Simulation summary

4H-silicon carbide, Al-F pair (Al$_{Si}$–F$_{i}$), 4H polytype, charge -1, spin 1/2, on the hexagonal site of Si, about C1 symmetry, nucleus: C with 4 Si at 1.87 to 1.89 Å, 2.81 Å from the atom with the most spin by HSE06 (remark: this charge is never the stable one) -> carbon-13 contact hyperfine coupling 24.2 MHz, ¹³C anisotropic hyperfine parameter b (A∥ = a + 2b) 6.11 MHz, net spin within the atom's Voronoi cell 0.057 electrons, s contribution to the site's PAW-sphere spin magnetisation 0.004 electrons, net p-electron spin within the atom's projector augmented-wave sphere 0.032 electrons
diamond (carbon), Re at a substitutional site (Re$_{C}$), charge 0, spin 1/2, about D2d symmetry, nucleus: C with 3 C at 1.51 Å and 1 Re at 1.85 Å, 1.85 Å from the atom with the most spin, mean of 4 alike by r2SCAN on HSE06 geometries (remark: in a test radical the isotropic part was over 25% off the all-electron value) -> carbon-13 contact hyperfine coupling -14.4 MHz, ¹³C anisotropic hyperfine parameter b (A∥ = a + 2b) 0.62 MHz